β-Si3N4(0001) with NH2 and NH coverages of 6.0 and 6.0 nm⁻², one impact of a neutral 25 eV Ar atom, incident along the normal, on a line that passes 1.55 Å from H 0.1 Å above the top and 0.40 Å from H 0.8 Å below the top, slab at 0 K
functional: r²SCAN molecular dynamics
remark: one trajectory, not a mean
maximum recoil energy of any H target atom: 1.32 eV